First-principles data

Formula  System  Theory  Remark  Result
an adlayer of atomic H on Ir(211)  1.09 nm² cell  r2SCAN+rVV10//rev-vdW-DF2  -  integral formation energy per adsorbate at 0.9 nm⁻², referred to gaseous H2 -0.92 eV; integral formation energy per adsorbate at 5.5 nm⁻², referred to gaseous H2 -0.95 eV; integral formation energy per adsorbate at 9.1 nm⁻², referred to gaseous H2 -0.81 eV; integral formation energy per adsorbate at 11.0 nm⁻², referred to gaseous H2 -0.78 eV; integral formation energy per adsorbate at 12.8 nm⁻², referred to gaseous H2 -0.72 eV; integral formation energy per adsorbate at 14.6 nm⁻², referred to gaseous H2 -0.68 eV
N(CH3)2 overlayer on the Si-terminated (011) face of PtSi (b < a < c axis setting)  slab area 1.58 × 10⁻¹⁴ cm² per cell  RPBE//rev-vdW-DF2  not checked against measurements; the surface itself rearranges  E_f/adsorbate (mean) at 5.7 per nm², gas references CH4, NH3 and H2 2.30 eV
an adlayer of CH3C on Ni/Si-terminated NiSi(010) (axes b < a < c)  1.16 nm² cell  RPBE//rev-vdW-DF2  not checked against measurements; the surface itself rearranges  ΔEf per adsorbate at 5.2 nm^-2 vs. CH4(g) and H2(g), mean 2.39 eV; ΔEf per adsorbate at 6.9 nm^-2 vs. CH4(g) and H2(g), mean 2.59 eV; ΔEf per adsorbate at 7.8 nm^-2 vs. CH4(g) and H2(g), mean 2.73 eV; ΔEf per adsorbate at 8.7 nm^-2 vs. CH4(g) and H2(g), mean 2.88 eV; ΔEf per adsorbate at 11.3 nm^-2 vs. CH4(g) and H2(g), mean 3.59 eV
atomic N adlayer on Si-terminated NbSi2(10-12)  slab area 1.53 × 10⁻¹⁴ cm² per cell  r2SCAN+rVV10//rev-vdW-DF2  not checked against measurements; the surface itself rearranges; lies above a mixture of thinner and denser layers in rev-vdW-DF2  integral formation energy per adsorbate at 7.8 nm⁻², referred to gaseous N2 -0.99 eV; integral formation energy per adsorbate at 9.8 nm⁻², referred to gaseous N2 -0.92 eV
CN* on Al/Ir-terminated IrAl(110)  slab area 1.02 × 10⁻¹⁴ cm² per cell  r2SCAN+rVV10//rev-vdW-DF2  not checked against measurements  E_f/adsorbate (mean) at 7.8 per nm², gas references CH4, NH3 and H2 2.59 eV; E_f/adsorbate (mean) at 11.7 per nm², gas references CH4, NH3 and H2 3.22 eV
cyclopentadienyl (Cp) adlayer on Al/Sc-terminated Al3Sc(111)  slab area 2.03 × 10⁻¹⁴ cm² per cell  r2SCAN+rVV10//rev-vdW-DF2  not checked against measurements; the surface itself rearranges; at best metastable in rev-vdW-DF2; a forced packing, past saturation  ΔEf per adsorbate at 3.9 nm^-2 vs. CH4(g) and H2(g), mean 5.89 eV
adlayer of CH3CH(CH3)O on Al-terminated γ-TiAl(110)  slab area 1.37 × 10⁻¹⁴ cm² per cell  rev-vdW-DF2  not checked against measurements; the surface itself rearranges; at best metastable in rev-vdW-DF2; may be far too high, as forms that rebuild the surface were set aside  E_f/adsorbate (mean) at 8.8 per nm², gas references CH4, H2O and H2 2.98 eV
adlayer of Me-amd on Al-terminated θ-CuAl2(001)  1.46 nm² cell, Me-amd: N,N'-dimethylacetamidinate  rev-vdW-DF2  not checked against measurements  E_f/adsorbate (mean) at 0.7 per nm², gas references CH4, NH3 and H2 2.38 eV; E_f/adsorbate (mean) at 1.4 per nm², gas references CH4, NH3 and H2 2.38 eV; E_f/adsorbate (mean) at 2.1 per nm², gas references CH4, NH3 and H2 2.42 eV; E_f/adsorbate (mean) at 2.7 per nm², gas references CH4, NH3 and H2 2.53 eV; E_f/adsorbate (mean) at 3.4 per nm², gas references CH4, NH3 and H2 2.76 eV
N(CH3)2 adlayer on the Al-terminated RuAl(100) surface  slab area 1.07 × 10⁻¹⁴ cm² per cell  RPBE//rev-vdW-DF2  not checked against measurements  E_f/adsorbate (mean) at 6.5 per nm², gas references CH4, NH3 and H2 3.13 eV
CN(ads) layer on ScSi(010) (Sc/Si-term., c < a < b)  slab area 1.16 × 10⁻¹⁴ cm² per cell  rev-vdW-DF2  not checked against measurements  E_f/adsorbate (mean) at 0.9 per nm², gas references CH4, NH3 and H2 1.22 eV; E_f/adsorbate (mean) at 3.4 per nm², gas references CH4, NH3 and H2 1.30 eV; E_f/adsorbate (mean) at 4.3 per nm², gas references CH4, NH3 and H2 1.42 eV; E_f/adsorbate (mean) at 5.2 per nm², gas references CH4, NH3 and H2 1.55 eV; E_f/adsorbate (mean) at 6.9 per nm², gas references CH4, NH3 and H2 1.88 eV
adlayer of atomic Ni on Ni-terminated δ-Ni2Si(100) (axes b < a < c)  slab area 1.05 × 10⁻¹⁴ cm² per cell  RPBE//rev-vdW-DF2  not checked against measurements; the program warned about an electronic state  average formation energy per adsorbed species at 3.8 per square nanometre, referred to solid nickel -0.04 eV
an adlayer of HfCp on Si-terminated HfSi(210) (axes b < c < a)  1.07 nm² cell  r2SCAN+rVV10//rev-vdW-DF2  not checked against measurements  adlayer formation energy per adsorbate at 0.9/nm², with bulk Hf, gaseous CH4 and gaseous H2 as reference states 5.02 eV; adlayer formation energy per adsorbate at 2.8/nm², with bulk Hf, gaseous CH4 and gaseous H2 as reference states 4.86 eV; adlayer formation energy per adsorbate at 3.7/nm², with bulk Hf, gaseous CH4 and gaseous H2 as reference states 4.84 eV; adlayer formation energy per adsorbate at 4.7/nm², with bulk Hf, gaseous CH4 and gaseous H2 as reference states 5.17 eV
acetylacetonate adsorbed on Mo(321)  1.11 nm² cell, acac: acetylacetonate  rev-vdW-DF2  not checked against measurements; at best metastable in rev-vdW-DF2; a forced packing, past saturation  E_f/adsorbate (mean) at 5.4 per nm², gas references CH4, H2O and H2 4.16 eV
an adlayer of OH on Rh(211)  1.07 nm² cell  r2SCAN+rVV10//rev-vdW-DF2  the surface itself rearranges; at best metastable in rev-vdW-DF2; the slab's lower magnetic state isn't used  ΔEf per adsorbate at 17.8 nm^-2 vs. H2O(g) and H2(g), mean 0.05 eV
SiCl/RuSi(110), CsCl-type, Ru/Si-terminated surface  slab area 0.97 × 10⁻¹⁴ cm² per cell  optB88-vdW//rev-vdW-DF2  not checked against measurements; at best metastable in rev-vdW-DF2  E_f/adsorbate (mean) at 8.2 per nm², gas references SiH4, HCl and H2 -1.26 eV
an adlayer of atomic Ti on Si-terminated C54-TiSi2(111)  1.36 nm² cell  r2SCAN+rVV10//rev-vdW-DF2  not checked against measurements; the surface itself rearranges; at best metastable in rev-vdW-DF2; lies above a mixture of thinner and denser layers in rev-vdW-DF2; may be far too high, as forms that rebuild the surface were set aside  average formation energy per adsorbed species at 8.8 per square nanometre, referred to solid titanium -0.06 eV